Formula & System & Method & Remark & Quadrupole coupling C_Q of ⁶⁷Zn [MHz] \\
\hline
InGaZnO$_{4}$ in a low-density amorphous state at 4.75 g/cm³ & Zn atom (bonded to 3 O; 2.83 Å from the defect) at an O vacancy (charge +2; the missing O was bonded to 1 In and 2 Zn; nearest metals In at 2.3 Å, Zn at 2.5 Å, Zn at 2.8 Å, Ga at 3.2 Å and Ga at 3.4 Å) & LAK on r2SCAN geometries & such values missed their lab check; a learned potential made the glass; the sign means little, as η is near 1 & 45.4 \\